* Zr4AgAu3Zn8 in Imm2: hybrid DFT (HSE06) calculated band gap 0.0 eV
* YCu$_{2}$Zn in Pnma, neutral antisite yttrium on the copper sublattice ($\mathrm{Y_{Cu}}$) (9-fold site), 32-atom cell, from the pure elements: r²SCAN+D3(BJ) formation energy 1.8 eV
* CaBi$_{2}$S$_{4}$ in R$\bar{3}$m: SevenNet-0+D3(BJ) (machine-learned potential) formation energy -1.0 eV per atom
* ScIn2AlO6 in R3: DFT (r2SCAN) lattice constant a 5.284 Å, lattice constant c 14.08 Å
* Li3PrSb2 in P-3m1: DFT (PBEsol) density of states within about 0.4 eV of the Fermi level 0.975 states/eV per atom, spin polarisation near the Fermi level 93.75 %, largest spin moment on one atom 2.096 μB
* Mg7Sn in I4/mmm, Bi substituting for Sn, 1 in 9: DFT (r2SCAN) lattice constant a 4.457 Å, lattice constant c 18.22 Å, mean distance from the doped site to its 12 nearest neighbours 3.214 Å, change in volume per atom 0.442 %
* Ca3Pt3Cu in Cmcm, Au substituting for Cu, 1 in 6: DFT (PBEsol) substitution energy -0.4 eV
* Ag$_{3}$PSe$_{4}$ in Pmn2$_{1}$, bismuth incorporated on the phosphorus sublattice ($\mathrm{Bi_{P}}$), 1 in 4: hybrid DFT (HSE06) (remark: doubtful: it includes the strain energy of another functional's geometry) substitution energy 0.8 eV
* Co5Pd3 in I4/mmm, neutral Co-on-Pd antisite (next to 10 Co and 2 Pd), 32-atom cell, Pd-rich: PET-OMat-S (machine-learned potential) formation energy -0.2 eV
* Sr$_{2}$OTe in Cmcm, antimony incorporated on the tellurium sublattice ($\mathrm{Sb_{Te}}$), 1 in 8: rev-vdW-DF2 net spin moment of the cell 0.996 μB, largest spin moment on one atom 0.236 μB
* ordered Rb$_{0.5}$Li$_{0.5}$Cl in Cmcm: DFT (r2SCAN) calculated smallest direct gap 5.907 eV
* InSb, (110)-oriented film, about 8 Å thick, with As for the outermost Sb: DFT (PBEsol) work function 4.7 eV
* TiTaCr$_{4}$ in F$\bar{4}$3m, manganese incorporated on the titanium sublattice ($\mathrm{Mn_{Ti}}$), 1 in 4: r²SCAN+rVV10 substitution energy 1.0 eV
* HfSTe, sheet: WC (remark: doubtful) work function 4.9 eV
* Sc$_{6}$Ga$_{2}$O in Fm$\bar{3}$m: r²SCAN+SOC density of states within about 0.4 eV of the Fermi level 0.982 states/eV per atom
* GeBi$_{2}$Te$_{4}$ in R$\bar{3}$m, phosphorus incorporated on the tellurium sublattice ($\mathrm{P_{Te}}$) (3-fold site), 1 in 16: r²SCAN+rVV10 substitution energy 1.2 eV